DFT results

HSE06 (partly with r2SCAN force constants) + T-matrix and Boltzmann transport gives a Ti(Ga) center in beta-gallium oxide (octahedral Ga site, +1 charge state, free-carrier scattering neglected, defect concentration 1×10²⁰ cm⁻³) (remark: the same calculation in r2SCAN missed its lab check on dopants that give free carriers; the change in the bonds probably reaches beyond the atoms calculated; the longest shear waves are probably too slow) a mean rate of pure mass-difference scattering of phonons by defects at 1 THz of 0.0076 ns⁻¹.
PBEsol (partly with r2SCAN force constants) + T-matrix and Boltzmann transport predicts that an Y(B) center in cubic boron arsenide (neutral, off-site Y, vacancy–interstitial-like, defect concentration 1×10²⁰ cm⁻³) (remark: the same calculation in r2SCAN missed its lab check; from a small supercell, whose images affect the defect strongly) has a mean rate of pure mass-difference scattering of phonons by defects at 1.5 THz of 0.33 ns⁻¹, a mean rate of pure mass-difference scattering of phonons by defects at 2 THz of 1.3 ns⁻¹, a mean rate of pure mass-difference scattering of phonons by defects at 3 THz of 15 ns⁻¹, a mean rate of pure mass-difference scattering of phonons by defects at 4 THz of 73 ns⁻¹, a mean rate of pure mass-difference scattering of phonons by defects at 6 THz of 24 ns⁻¹ and a mean rate of pure mass-difference scattering of phonons by defects at 8 THz of 21 ns⁻¹.
r2SCAN + T-matrix and Boltzmann transport gives a Bi substitutional on Al in alpha-Al<sub>2</sub>O<sub>3</sub> (R-3c, no. 167) (electrically neutral, 1x10^20 defects/cc) (remark: this method missed its lab check) a mean rate of pure mass-difference scattering of phonons by defects at 2 THz of 6.3 ns⁻¹, a mean rate of pure mass-difference scattering of phonons by defects at 3 THz of 130 ns⁻¹, a mean rate of pure mass-difference scattering of phonons by defects at 4 THz of 520 ns⁻¹, a mean rate of pure mass-difference scattering of phonons by defects at 6 THz of 78 ns⁻¹, a mean rate of pure mass-difference scattering of phonons by defects at 8 THz of 69 ns⁻¹ and a mean rate of pure mass-difference scattering of phonons by defects at 12 THz of 43 ns⁻¹.
HSE06 (partly with r2SCAN force constants) + T-matrix and Boltzmann transport predicts that a Na(Ga) center in ZB gallium arsenide (N_defect = 1e20 cm^-3, charge state -2, free-carrier scattering omitted) (remark: the same calculation in r2SCAN missed its lab check on dopants that give free carriers) has a mean rate of pure mass-difference scattering of phonons by defects at 0.5 THz of 0.0046 ns⁻¹, a mean rate of pure mass-difference scattering of phonons by defects at 1 THz of 0.081 ns⁻¹, a mean rate of pure mass-difference scattering of phonons by defects at 1.5 THz of 0.52 ns⁻¹, a mean rate of pure mass-difference scattering of phonons by defects at 2 THz of 3.0 ns⁻¹, a mean rate of pure mass-difference scattering of phonons by defects at 3 THz of 25 ns⁻¹ and a mean rate of pure mass-difference scattering of phonons by defects at 4 THz of 6.1 ns⁻¹.
PBEsol (partly with r2SCAN force constants) + T-matrix and Boltzmann transport gives Al on In's site in ZnInGaO4 (R3m) (ordered model, neutral, 1e20 defects/cm³) (remark: the same calculation in r2SCAN missed its lab check; the real, disordered material conducts heat much less well) a mean rate of pure mass-difference scattering of phonons by defects at 0.5 THz of 0.0095 ns⁻¹, a mean rate of pure mass-difference scattering of phonons by defects at 1 THz of 0.14 ns⁻¹, a mean rate of pure mass-difference scattering of phonons by defects at 1.5 THz of 0.72 ns⁻¹, a mean rate of pure mass-difference scattering of phonons by defects at 2 THz of 1.5 ns⁻¹, a mean rate of pure mass-difference scattering of phonons by defects at 3 THz of 10 ns⁻¹ and a mean rate of pure mass-difference scattering of phonons by defects at 4 THz of 25 ns⁻¹.
r2SCAN + T-matrix and Boltzmann transport predicts that a Pt(C) center in beta-silicon carbide (neutral point defects, number density 1·10²⁰ cm⁻³) (remark: this method missed its lab check) has a mean rate of pure mass-difference scattering of phonons by defects at 2 THz of 4.7 ns⁻¹, a mean rate of pure mass-difference scattering of phonons by defects at 3 THz of 65 ns⁻¹, a mean rate of pure mass-difference scattering of phonons by defects at 4 THz of 860 ns⁻¹, a mean rate of pure mass-difference scattering of phonons by defects at 6 THz of 130 ns⁻¹, a mean rate of pure mass-difference scattering of phonons by defects at 8 THz of 65 ns⁻¹ and a mean rate of pure mass-difference scattering of phonons by defects at 12 THz of 79 ns⁻¹.
r2SCAN + T-matrix and Boltzmann transport predicts that Mn on Mg's site in MgO (Fm-3m) (charge +2, 3 unpaired electrons, no free-carrier scattering, 1e20 defects/cm³) (remark: this method missed its lab check on dopants that give free carriers; leaves out scattering by the defect's spin or reorientation) has a mean rate of pure mass-difference scattering of phonons by defects at 2 THz of 0.17 ns⁻¹, a mean rate of pure mass-difference scattering of phonons by defects at 3 THz of 1.1 ns⁻¹, a mean rate of pure mass-difference scattering of phonons by defects at 4 THz of 5.6 ns⁻¹, a mean rate of pure mass-difference scattering of phonons by defects at 6 THz of 110 ns⁻¹, a mean rate of pure mass-difference scattering of phonons by defects at 8 THz of 43 ns⁻¹ and a mean rate of pure mass-difference scattering of phonons by defects at 12 THz of 17 ns⁻¹.
HSE06 (partly with r2SCAN force constants) + T-matrix and Boltzmann transport gives a N(O) center in rutile tin dioxide (P4_2/mnm, #136) (N_defect = 1e20 cm^-3, charge state -1, free-carrier scattering omitted) (remark: the same calculation in r2SCAN missed its lab check on dopants that give free carriers) a mean rate of pure mass-difference scattering of phonons by defects at 1.5 THz of 0.00019 ns⁻¹, a mean rate of pure mass-difference scattering of phonons by defects at 2 THz of 0.00056 ns⁻¹, a mean rate of pure mass-difference scattering of phonons by defects at 3 THz of 0.0023 ns⁻¹, a mean rate of pure mass-difference scattering of phonons by defects at 4 THz of 0.0088 ns⁻¹, a mean rate of pure mass-difference scattering of phonons by defects at 6 THz of 0.18 ns⁻¹ and a mean rate of pure mass-difference scattering of phonons by defects at 8 THz of 4.0 ns⁻¹.